Sr6V5MoO18 [P-3m1], wavelength: 633, thickness: 10 by r2SCAN => ⟨σ_abs⟩/V over the 700–1350 nm band for a small sphere in H₂O 26.2 μm² per μm³, mean interband contribution to Im ε between 800 and 2500 nm 11.1
NF₃ (nitrogen trifluoride) [P2₁3] by rev-vdW-DF2 => theoretical density 1.91 g cm⁻³, energy relative to competing phases -473 meV per atom
Cu₃TaPo₄ [P4̄3m] by HSE06 => theoretical band gap 1.4 eV
PtRh₃Y₃LaSbTe₃ [R3m], temperature: 300 by r2SCAN+rVV10 => maximum directional lattice thermal conductivity at 300 K from the Boltzmann transport equation with r2SCAN 1.89 W/(m·K), isotropic average of the lattice thermal conductivity tensor at 300 K without isotopic disorder (phonon Boltzmann equation, r2SCAN meta-GGA) 1.84 W/(m·K), fractional four-phonon contribution to the inverse lifetime of heat-carrying phonons at 300 K from Boltzmann transport theory at the r2SCAN level 9.2 %, phonon mean free path at which the normalized cumulative κL reaches 0.5 (BTE with r2SCAN, T = 300 K) 22.0 nm, κ_lat along the a axis at 300 K from the phonon Boltzmann equation in r2SCAN 1.80 W/(m·K), b-axis lattice thermal conductivity at 300 K from the Boltzmann transport equation with r2SCAN 1.80 W/(m·K)
Ni₂K₅O₄F [I4/mmm] by r2SCAN+U => theoretical density 2.80 g cm⁻³, energy relative to competing phases 4 meV per atom
CaRu₂O₆ (calcium ruthenium oxide) [P3̄1m] by r2SCAN => K0 111 GPa
Zr₂ScN₂S₂ [R3̄m], spin-orbit: if heavy by r2SCAN with the coupling to phonons => γ (r2SCAN, with SOC correction if any) 5.68 mJ/(mol K²)
Ga₃AlP₄ (gallium aluminum phosphide) [P4̄3m] by Boltzmann equation in the hybrid HSE06 => wave-like tunneling fraction of κL at 300 K from the Boltzmann transport equation with HSE06 0.34 %, anisotropy factor κ_lat(max)/κ_lat(min) at T = 300 K from the BTE with the HSE06 hybrid functional 1.00, lattice contribution to the thermal conductivity at 300 K, minimized over direction (Boltzmann equation, HSE06 hybrid functional) 62.15 W/(m·K), average fractional linewidth Γ/ω at T = 300 K from the HSE06 phonon BTE 0.56 %, HSE06 lattice thermal conductivity κ_lat at 300 K, averaged over x, y and z 62.1 W/(m·K)
SrMgZnP₂ (strontium magnesium zinc phosphide) [P3m1] by HSE06 => theoretical band gap 1.8 eV
Sc-Ni-Ga compound Sc₇Ni₂Ga [P4₂/nmc] by r2SCAN => K0 77 GPa
ScSb₃Te₆ [C2/m] by HSE06+D3 => volume per atom 30 Å3/atom
Cs₃KNa₂Y₂O₂F₁₀ [C2/c] by r2SCAN+rVV10 => magnetic moment 0.0 Bohr magnetons per atom
La3Th4N7 [R3] by r2SCAN => K0 158 GPa
Sc₂AlO₄ (scandium aluminum oxide) [Fd3̄m] by r2SCAN => K0 192 GPa
Mn₄N₃ (manganese nitride) [I4/mmm] by r2SCAN => K0 140 GPa
Y3AgCuAuTe6 [Cm] by r2SCAN => κ_lat along the a axis at 300 K from the phonon Boltzmann equation in r2SCAN 0.69 W/(m·K), b-axis lattice thermal conductivity at 300 K from the Boltzmann transport equation with r2SCAN 1.02 W/(m·K), κL along c at 300 K (r2SCAN-BTE) 0.68 W/(m·K), phonon mean free path at which the normalized cumulative κL reaches 0.5 (BTE with r2SCAN, T = 300 K) 59.3 nm, isotropic average of the lattice thermal conductivity tensor at 300 K without isotopic disorder (phonon Boltzmann equation, r2SCAN meta-GGA) 0.84 W/(m·K), fractional four-phonon contribution to the inverse lifetime of heat-carrying phonons at 300 K from Boltzmann transport theory at the r2SCAN level 9.8 %